Calculated properties

1. O₂Si≡Si• centre near the SiO₂/Si(111) interface, 1.4 Å into the amorphous SiO2 from interface 1, total charge 0, reaction: Si-H + H′2 → Si-H′ + HH′: HSE06 + transition-state theory with a kT/h prefactor (remark: one path at one site in one model; this method missed its lab check) log10 of the zero-point-corrected forward rate per second (at 125 °C) -12.6, log10 of the zero-point-corrected forward rate per second (at 400 °C) -1.9, log10 of the zero-point-corrected reverse rate per second (at 125 °C) -12.6, log10 of the zero-point-corrected reverse rate per second (at 400 °C) -1.9
2. regular bond between Si and O near the interface of monoclinic HfO₂(001) on non-crystalline SiO₂, 0.6 Å into the amorphous SiO2 from interface 2, total charge 0, reaction: Si-O + H2 → Si-H + H-O: RPBE + transition-state theory with a kT/h prefactor (remark: one path at one site in one model; the bonds that change differ from those named; not checked against measurements) log10 of the zero-point-corrected forward rate per second (at 125 °C) -26.0, log10 of the zero-point-corrected forward rate per second (at 400 °C) -9.9, log10 of the zero-point-corrected reverse rate per second (at 125 °C) 3.4, log10 of the zero-point-corrected reverse rate per second (at 400 °C) 7.5
3. Ge_2Si≡Ge• near SiO₂ on relaxed Si₀.₂₅Ge₀.₇₅(001), 0.5 Å into the Si0.25Ge0.75 from interface 2, total charge 0, reaction: Ge-H + H2O → Ge-OH + H2: HSE06 + transition-state theory with a kT/h prefactor (remark: one path at one site in one model; not checked against measurements) log10 of the zero-point-corrected forward rate per second (at 125 °C) -10.1, log10 of the zero-point-corrected forward rate per second (at 400 °C) -0.5
4. Si dangling bond with three Si back-bonds in the near-interface region of Si(001) covered by HfSiO₄, 0.5 Å into the Si from interface 2, the lower (001) face of Si against HfSiO4, total charge 0, reaction: Si-H + H2O → Si-OH + H2: r2SCAN+rVV10 + transition-state theory with a kT/h prefactor (remark: one path at one site in one model; not checked against measurements) log10 of the zero-point-corrected forward rate per second (at 125 °C) -1.5, log10 of the zero-point-corrected forward rate per second (at 400 °C) 4.6, log10 of the zero-point-corrected reverse rate per second (at 125 °C) -8.6, log10 of the zero-point-corrected reverse rate per second (at 400 °C) 0.4
5. regular Si–O bond, near-interface, SiO₂ on GaN polar faces, 1.3 Å into the amorphous SiO2 from interface 1, the Ga face, (0001), of GaN against SiO2, total charge 0, reaction: among the atoms of Si-O + HCl, a step that breaks O-H and forms O-H: r2SCAN+rVV10 + transition-state theory with a kT/h prefactor (remark: one path at one site in one model; a more direct path may be much lower; not checked against measurements) log10 of the zero-point-corrected forward rate per second (at 125 °C) 1.0, log10 of the zero-point-corrected forward rate per second (at 400 °C) 6.1, log10 of the zero-point-corrected reverse rate per second (at 125 °C) -1.6, log10 of the zero-point-corrected reverse rate per second (at 400 °C) 4.6